{"formula": "AsGa3Sb2 (11-20)", "sg": "P3m1, no. 156", "case": "8.5 Å slab", "xc": "CHGNet 0.3.0 (machine-learned potential)", "surface energy σ [J/m²]": 0.2}
{"formula": "zinc-blende Si0.5Ge0.5 (110)", "case": "15.7 Å film with H-terminated surfaces", "xc": "GLLB-SC", "calculated E_g^dir [eV]": 1.398}
{"formula": "Sc2InN3", "sg": "P-3m1", "case": "(10-10) surface, 8.4 Å film", "xc": "DFT-PBEsol", "EA [eV]": 3.5}
{"formula": "C3Ge4Si3", "sg": "Cm, no. 8", "case": "As_Ge (site 3 of 4), site fraction 1/12", "xc": "DFT-PBEsol", "DOS near E_F (about ±0.4 eV) [states/eV per atom]": 0.214}
{"formula": "AlAs3Ga2", "sg": "Cm, no. 8", "case": "O_i^{0}, periodic cell with 30 atoms", "xc": "MS2", "calculated widest DOS gap near the Fermi level E_F [eV]": 1.430, "calculated ε(lowest unoccupied) − ε(highest occupied) [eV]": 1.430}
{"formula": "ordered In0.75Ga0.25N", "sg": "P-43m, no. 215", "xc": "SevenNet-l3i5+D3(BJ) (machine-learned potential)", "average volume per atom [Å3/atom]": 15}
{"formula": "NiP2Zr (100)", "sg": "P4/nmm, no. 129", "case": "3.6 Å slab", "xc": "DFT-PBE", "surface energy σ [J/m²]": 1.4}
{"formula": "Hf2MgO5 (001)", "sg": "Cmcm, no. 63", "case": "5.2 Å slab", "xc": "HSE06@PBE", "VBM depth below vacuum [eV]": 6.7}
{"formula": "ordered In0.6Ga0.4As (11-20)", "sg": "Cm, no. 8", "case": "4.2 Å slab", "xc": "WC", "VBM depth below vacuum [eV]": 5.2}
{"formula": "AlGa2O6Ti", "sg": "R3, no. 146", "xc": "DFT-r2SCAN", "maximum local spin moment [μB]": 0.901}
{"formula": "C3HfNbTa (110)", "sg": "I4mm, no. 107", "case": "4.5 Å slab", "xc": "MACE-MPA-0 (machine-learned potential)", "surface energy σ [J/m²]": 1.9}
{"formula": "Al6S2SeTe3", "case": "freestanding sheet", "xc": "HSEsol", "remark": "doubtful", "VBM depth below vacuum [eV]": 5.6}